Simulation summary

Formula & Symmetry & Functional & Result \\
\hline
BiCr(PO₄)₂ & P3̄m1 & r2SCAN+U & effective mass of electrons in the (001) plane 2.6 m0; conduction-band effective mass along c 7.3 m0 \\
Tl₂SrSiO₄ & Pmn2₁ & r2SCAN+rVV10 & electron m* (∥ a) 0.24 m0; conduction-band effective mass along c 1.1 m0; electron effective mass me* along the b direction 1.1 m0 \\